Computed values

With transition-state theory on optB88-vdW//r²SCAN+rVV10, we obtain for the reaction O-H* + HfCp(NMe2)3 → O-Hf(C5H5)(NMe2)2* + HNMe2 (HfCp(NMe2)3 = (cyclopentadienyl)tris(dimethylamido)hafnium) at a full inhibitor layer of 1,2,4-triazole (bound by triazole + OH* → C2H2N3* + H2O; 4.2 per nm²), less one molecule per cell, on amorphous HfO₂ with 6.7 OH/nm² (1.19 nm² periodic slab, gas held at 10 Pa) (remark: not checked against measurements; a surface atom is drawn up, over an unknown barrier; from a constrained structure, not a true saddle; one patch of a glass that a learned potential made; the top may be a constrained point on the way into the layer; with estimated vibrations) a log10 of the net rate per site in s⁻¹, ignoring competing reactions (150 °C) of -7.9, a log10 of the net rate per site in s⁻¹, ignoring competing reactions (250 °C) of -7.5 and a log10 of the net rate per site in s⁻¹, ignoring competing reactions (350 °C) of -7.3. With transition-state theory on r²SCAN+rVV10, we obtain for the reaction AlH3(NMe3) → AlH3* + NMe3 (AlH3(NMe3) = trihydrido(trimethylamine)aluminium) at a full inhibitor layer of (dimethylamino)trimethylsilane (bound by SiMe3(NMe2) + H* → SiC3H9* + C2H7N; 2.8 per nm²) on amorphous SiO2 with 4.1 OH per nm² (1.45 nm² cell, gas at 10 Pa) (remark: not checked against measurements; from a constrained structure, not a true saddle; one patch of a glass that a learned potential made; the products lie above the transition state; the slab has a lower form; with estimated vibrations) a log10 of the net rate per site in s⁻¹, ignoring competing reactions (150 °C) of -3.7, a log10 of the net rate per site in s⁻¹, ignoring competing reactions (250 °C) of -2.3 and a log10 of the net rate per site in s⁻¹, ignoring competing reactions (350 °C) of -1.6. Calculations on the reaction Hf(OiPr)4 → C12H27HfO4* + H* (by C-H scission; Hf(OiPr)4 = tetraisopropoxohafnium) at a full inhibitor layer of aniline (bound by aniline → C6H6N* + ½ H2; 2.7 per nm²) on bare (110) face of tungsten (1.48 nm² periodic slab, gas held at 10 Pa) with transition-state theory on rev-vdW-DF2//r²SCAN+rVV10 (remark: not checked against measurements; assumes that the H is carried off; with estimated vibrations) yield a log10 of the net rate per site in s⁻¹, ignoring competing reactions (150 °C) of -7.7, a log10 of the net rate per site in s⁻¹, ignoring competing reactions (250 °C) of -7.5 and a log10 of the net rate per site in s⁻¹, ignoring competing reactions (350 °C) of -7.3. Calculations on the reaction [C5H7O2]* + RuCpEt(CO)2 → [C5H7O2]Ru(C5H5)Et(CO)* + CO (RuCpEt(CO)2 = dicarbonyl(cyclopentadienyl)(ethyl)ruthenium) at a full inhibitor layer of acetylacetone (enol) (bound by Hacac → C5H7O2* + ½ H2; 3.4 per nm²), less one molecule per cell, on bare (100) face of TiN (1.78 nm² periodic slab, gas held at 10 Pa) with transition-state theory on r²SCAN+rVV10 (remark: not checked against measurements; from a constrained structure, not a true saddle; its electronic state is in doubt; other bonds change too; the final products' energy is unknown; with estimated vibrations) yield a log10 of the net rate per site in s⁻¹, ignoring competing reactions (150 °C) of -35.2, a log10 of the net rate per site in s⁻¹, ignoring competing reactions (250 °C) of -28.9 and a log10 of the net rate per site in s⁻¹, ignoring competing reactions (350 °C) of -24.5. Calculations on the reaction C8H18O3P* → C8H17* + HO3P* at a full inhibitor layer of octylphosphonic acid (bound by OctPO3H2 → PC8H18O3* + ½ H2; 5.4 per nm²) on bare Cu(111) (1.48 nm² cell) with transition-state theory on rev-vdW-DF2//r²SCAN+rVV10 (remark: r2SCAN+rVV10 missed its lab check on layers' densities and losses; a higher saddle may lie on the way; a surface atom is also pulled from its site; an unconfirmed saddle; faster ways of decomposing weren't searched; other bonds change too; the product can fall back, so it assumes a further step that takes 1 s; the products may lie far above their lowest places; with estimated vibrations) yield a log10 of the net rate per site in s⁻¹, ignoring competing reactions (150 °C) of -28.5, a log10 of the net rate per site in s⁻¹, ignoring competing reactions (250 °C) of -23.1, a log10 of the net rate per site in s⁻¹, ignoring competing reactions (350 °C) of -19.4 and a log10 of the net rate per site in s⁻¹, ignoring competing reactions (450 °C) of -16.7. Calculations on the reaction Ru-[C4H10Si]* + HfCl4 → Ru-HfCl3* + [C4H10Si]Cl at a full inhibitor layer of butylsilane (bound by SiH3(nBu) → SiC4H10* + H2; 6.3 per nm²) on bare (0001) face of ruthenium (1.57 nm² periodic slab, gas held at 10 Pa) with transition-state theory on r²SCAN+rVV10 (remark: not checked against measurements; from a constrained structure, not a true saddle; the final products' energy is unknown; the reference layer relaxed to a lower form; with estimated vibrations) yield a log10 of the net rate per site in s⁻¹, ignoring competing reactions (150 °C) of -57.5, a log10 of the net rate per site in s⁻¹, ignoring competing reactions (250 °C) of -46.6 and a log10 of the net rate per site in s⁻¹, ignoring competing reactions (350 °C) of -39.2.